DFT results

## tetragonal YSc2InN4(100) surface [No. 139], 9.3 Å slab
RPBE results
ionisation energy: 3.27 eV

## trigonal NbWS2Se2 [No. 156]
SCAN results
DOS within ~0.4 eV of EF: 0.372 states/eV per atom

## monoclinic InSbTe3(010) surface [No. 9], 12.2 Å slab
GGA-PBE results
surface energy γ: 0.13 J/m2

## orthorhombic Ti2TaVGe4Si4 [No. 21]
r²SCAN results
average nearest-neighbor distance around V (CN = 10): 2.688 Å

## ω-Hf(0001) surface, 10.1 Å slab
revPBE results
DOS within ~0.2 eV of EF: 0.769 states/eV per atom

## CoPt2NiSi4 [Pm], Cu substituting for Ni, 1 in 4
MACE-MPA-0 (machine-learned potential) results
substitution energy: 1.28 eV

## trigonal K3AgCr2O8 [No. 164]
vdW-DF-cx results
average volume per atom: 15.9 Å3/atom

## rhombohedral ordered InSe0.5S0.5 [No. 160], nanosheet, 4-layer
PBE+D3(BJ) results
energy of cleavage: 0.30 J/m2

## cubic RuGe(110) surface [No. 221], 8.5 Å slab
GGA-PBEsol results
surface energy γ: 1.55 J/m2

## tetragonal LiZnPS4(100) surface [No. 82], 11.4 Å slab
HSE06@PBE results
ionisation energy: 7.01 eV

## monoclinic ordered InSb0.5As0.5(010) surface [No. 8], 20.1 Å slab
LDA results
remark: doubtful: it includes the strain energy of another functional's geometry
surface energy γ: 0.61 J/m2

## NaBi [P4/mmm], (101) surface, 16.9 Å film
GGA-PBE results
work function Φ: 3.51 eV

## TiRh [P-6m2], (11-20) surface, 10.0 Å film
revPBE results
remark: doubtful: it includes the strain energy of another functional's geometry
surface energy γ: 1.48 J/m2

## Nb2GeSe [Imm2], (100) surface, 3.4 Å film
GGA-PBE results
surface energy γ: 1.28 J/m2

## hexagonal Laves phase ZrAl2(10-10) surface, 4.6 Å slab
GGA-PBEsol results
surface energy γ: 1.81 J/m2

## L12 Mg3Sn(111) surface, 12.8 Å slab
PET-OMAD-S (machine-learned potential) results
surface energy γ: 0.56 J/m2